Computed values

* low-density amorphous InGaZnO4 (4.75 g/cm³), Ga atom (bonded to 4 O; to 5 O without the defect; 2.18 Å from the defect) at an O vacancy holding one H (charge +1; as H on metal; the missing O was bonded to 1 In, 1 Ga and 2 Zn; nearest metals Zn at 1.7 Å, Zn at 1.9 Å, Ga at 2.2 Å, In at 2.5 Å and Zn at 3.1 Å): DFT-r2SCAN (remark: not checked against measurements; a learned potential made the glass; without the cell's charged background, about 0.2 eV higher per unit of positive charge; with the core hole its sign may differ) initial-state Ga 1s binding-energy shift (relative to its element's mean in the defect-free film) 0.69 eV, initial-state Ga 1s binding-energy shift (relative to the same atom without the defect) 0.35 eV
* a-SiO2 (4.1 OH/nm²), reaction C8H11O2Si* + H* → C6H6 + C2H6O2Si* at a full inhibitor layer of trimethoxy(phenyl)silane (bound by SiPh(OMe)3 + H* → SiC8H11O2* + CH4O; 2.1 per nm²), 1.45 nm² surface unit cell: transition-state theory on r2SCAN+rVV10 (remark: this method missed its lab check on layers' densities and losses; one patch of a glass that a learned potential made; the slab has a lower form) log10 of the net rate per site in s⁻¹, ignoring competing reactions (150 °C) -8.0, log10 of the net rate per site in s⁻¹, ignoring competing reactions (250 °C) -4.1, log10 of the net rate per site in s⁻¹, ignoring competing reactions (350 °C) -1.4, log10 of the net rate per site in s⁻¹, ignoring competing reactions (450 °C) 0.5